## Zr2N (P-31m, No. 162)
DFT (r2SCAN) results
E_form: -1.34 eV atom⁻¹

## MgPb2HgTe4 (Pm)
PET-OMat-S (machine-learned potential) results
E_form: -0.39 eV atom⁻¹

## LaGaF6 (R-3, No. 148)
AM05 results
E_form: -3.49 eV atom⁻¹

## V4CrMo3 (Fmmm, No. 69)
hybrid DFT (HSE06) results
E_form: 0.05 eV atom⁻¹

## ScTiCu4Al2 (P4/mmm, No. 123)
r2SCAN+rVV10 results
E_form: -0.40 eV atom⁻¹

## TlLiCa3O4 (Cm)
MACE-MPA-0 (machine-learned potential) results
E_form: -2.33 eV atom⁻¹

## BaSr3Pd4Ag2 (C2)
GAM results
E_form: -0.33 eV atom⁻¹

## Sr3ZnIn2 (P4/mmm, No. 123)
PET-OMat-S (machine-learned potential) results
E_form: -0.36 eV atom⁻¹

## Ba2SrSnO (P4/mmm, No. 123)
hybrid DFT (HSE06) results
E_form: -1.50 eV atom⁻¹

## Pb5Se4Te (R3m)
hybrid DFT (HSE06) results
E_form: -0.41 eV atom⁻¹

## In2GaAlP4 (Amm2)
DFT (r2SCAN) results
E_form: -0.48 eV atom⁻¹

## Hf2TiN (Cmmm, No. 65)
DFT (PBEsol) results
E_form: -0.89 eV atom⁻¹

## CoNiCu4 (P4/mmm, No. 123)
TM results
remark: doubtful: it includes the strain energy of another functional's geometry
E_form: 0.06 eV atom⁻¹

## orthorhombic magnesium germanium nitride
PET-MAD-S 1.6 (machine-learned potential) results
E_form: -0.77 eV atom⁻¹

## tetraphosphorus triselenide (Pnma, No. 62)
r2SCAN+D3(BJ) results
E_form: -0.04 eV atom⁻¹

## Ta10PdPt (C2/m, No. 12)
DFT (PBEsol) results
E_form: -0.17 eV atom⁻¹